First-principles data

ordered Mg0.5Hg0.25Cd0.25Se (space group P3); MS0; hole effective mass (harmonic mean over directions): 0.319 m₀
CoMnTi6 (space group Fmmm); PBEsol; volume: 14.5 Å3/atom
HfInMg2 (space group P4/mmm); HSE06; C13: 40.02 GPa; C33: 118.3 GPa; C44: 58.67 GPa; Voigt-Reuss-Hill Poisson ratio ν_VRH: 0.223; polycrystalline longitudinal sound velocity: 4.514 km/s; polycrystalline shear wave velocity: 2.695 km/s
Pt2Se3TaTe3 (space group P3m1); HSE06+D3(BJ); calculated electronic band gap: 0.00 eV